{"formula": "AlMg₂N₁₂Ti₉", "sg": "P3̄m1", "xc": "r2SCAN", "theoretical band gap [eV]": 0.0}
{"formula": "O₅Si₂Zn", "sg": "Pnnm", "xc": "r2SCAN", "mean atomic volume [A^3/atom]": 11}
{"formula": "Au₅Ca₂Zn₅", "sg": "Pmmm", "xc": "r2SCAN", "magnetic moment [μB/atom]": 0.0}
{"formula": "CoS₂Zn", "sg": "P4̄m2", "xc": "r2SCAN+rVV10", "bulk modulus B0 [GPa]": 78}
{"formula": "S₄Sc₃", "sg": "Cmmm", "case": "spin-orbit: if heavy", "xc": "phonons alone in r2SCAN, at 300 K", "intrinsic (phonon-limited) resistivity ρ at 300 K [μΩ·cm]": 23.84, "electron mean free path λ at 300 K (r2SCAN, with any SOC correction) [nm]": 10.3}
{"formula": "As₂GeSe₄", "sg": "R3̄m", "xc": "r2SCAN+rVV10", "theoretical density [g cm⁻³]": 5.63, "decomposition energy (negative if stable) [meV per atom]": 73, "energy of cohesion [eV atom⁻¹]": 3.12}
{"formula": "BaCl₂F₂Zn", "sg": "Cmc2₁", "xc": "r2SCAN", "formation energy [eV atom⁻¹]": -2.7}
{"formula": "ordoñezite (zinc antimonate)", "case": "temperature: 300", "xc": "HSE06", "κph at 300 K along the most thermally conductive direction, from the BTE at the HSE06 level [W m-1 K-1]": 20.11, "Tr(κL)/3 of the isotope-pure crystal at 300 K from the phonon Boltzmann equation with HSE06 [W m-1 K-1]": 20.46, "fractional four-phonon scattering rate Γ4/Γ_tot of heat-carrying phonons at 300 K from the HSE06 Boltzmann transport equation (BTE) [%]": 5.4, "Λ50 at 300 K (phonon BTE, HSE06) [nm]": 72.2, "lattice thermal conductivity along the a axis at 300 K from the Boltzmann transport equation with HSE06 [W m-1 K-1]": 19.80, "lattice thermal conductivity along the b axis at 300 K from the Boltzmann transport equation with HSE06 [W m-1 K-1]": 19.80}
{"formula": "Ba₂FKO₄Si(112) surface", "sg": "I4/mcm", "xc": "r2SCAN", "ionization potential [eV]": 3.3}
{"formula": "TiWRe2", "sg": "Fm-3m", "xc": "r2SCAN", "formation energy [eV atom⁻¹]": -0.4}
{"formula": "Bi₂S₄Sn", "sg": "Pnma", "xc": "Meep, on r2SCAN with the gap of HSE06", "wire grid polarizer contrast ratio at 365 nm [dB]": 55.4, "transmission of the wire grid at 365 nm [%]": 57}
{"formula": "Nb₄Se₈Zn", "sg": "F4̄3m", "xc": "r2SCAN+rVV10", "mean atomic volume [A^3/atom]": 22}
{"formula": "β-zirconium monosilicide", "case": "spin-orbit: if heavy", "xc": "phonons alone in r2SCAN, at 300 K", "phonon contribution to the electrical resistivity at 300 K at the r2SCAN level, with any spin-orbit coupling (SOC) correction included [μΩ·cm]": 13.42, "electron mean free path λ at 300 K (r2SCAN, with any SOC correction) [nm]": 18.6}
{"formula": "vanadium(IV) oxide (VO₂)", "sg": "P2₁/c", "xc": "SCAN", "magnetic moment [μB/atom]": 0.3}
{"formula": "cubic perovskite BaNbO3", "sg": "Pm-3m", "case": "(110) surface", "xc": "r2SCAN", "surface energy [J m⁻²]": 1.5}
{"formula": "GeHg₃Te₅", "sg": "C222₁", "case": "start: r²SCAN, carriers: electrons", "xc": "G0W0 from r2SCAN, with spin-orbit coupling where it matters, at 300 K", "m*_DOS (electrons, G0W0) [m0]": 0.09}
{"formula": "CdGe₇P₂", "sg": "I4̄m2", "xc": "r2SCAN+rVV10", "mean atomic volume [A^3/atom]": 23}
{"formula": "C₂NiYb", "sg": "Amm2", "xc": "PBEsol", "remark": "the magnetic order is undecided", "magnetic moment [μB/atom]": 0.0}
{"formula": "CuRbSe(112̄2) surface", "sg": "P6̄m2", "xc": "r2SCAN+rVV10", "surface energy [J m⁻²]": 0.4}
{"formula": "Ge₃O₁₆SiTi₄", "sg": "P4̄2m", "case": "temperature: 300", "xc": "Boltzmann equation in the hybrid HSE06", "average lattice thermal conductivity at 300 K (HSE06) [W m-1 K-1]": 16.7, "lattice contribution to the thermal conductivity at 300 K, minimized over direction (Boltzmann equation, HSE06 hybrid functional) [W m-1 K-1]": 15.15, "ratio of κL along the most conductive direction to that along the least conductive at 300 K (Boltzmann transport, HSE06)": 1.16, "mean relative phonon linewidth at 300 K (BTE, HSE06) [%]": 1.53}
{"formula": "xenon(II) fluoride (XeF₂)", "sg": "I4/mmm", "xc": "r2SCAN+rVV10", "mean atomic volume [A^3/atom]": 20}
{"formula": "Cu₂PaTe₃(150) surface", "sg": "Cmcm", "xc": "r2SCAN+rVV10", "vacuum work function [eV]": 4.3}
{"formula": "Sr₂RuC₁₈H₁₈Br₂Cl₄", "sg": "P1̄", "xc": "r2SCAN+rVV10", "shear modulus G [GPa]": 31, "Young's modulus E [GPa]": 76}
{"formula": "AuSr₂Te", "sg": "R3̄m", "xc": "r2SCAN+rVV10, from the Fermi surface", "⟨ħω_p⟩ [eV]": 2.60}